Calculated properties

| Compound | Case | Method | Remark | Solution energy (taking up corundum and giving off monoclinic HfO2) [eV per Al] | Change on doping in the vacuum-level step (face near the dopants minus far face) [eV] |
|---|---|---|---|---|---|
| a free-standing (-111) film of 6 cation layers cut from monoclinic (P21/c) HfO2 | bare, doped with 2 Al for Hf and 1 O vacancy per 44 Å² cell, dopants in the second cation layer | PBEsol on r2SCAN+rVV10 geometries | not checked against measurements | 1.120 | -0.27 |